First-principles data

At the GGA-PBEsol level, the band of the O-H stretch of weakly hydrogen-bonded OH bonded to Si (the higher in wavenumber of 2 such; 3 modes per cell) at the reacting site before the step O-H* + SiPh(OMe)3 → O-SiPh(OMe)2* + MeOH on SiO2(101) (α-cristobalite, 4.9 single silanols/nm²) (1.6 nm² surface cell) (remark: such values missed their lab check in r2SCAN+rVV10) shows a harmonic vibrational frequency (intensity-weighted average) of 3588 1/cm.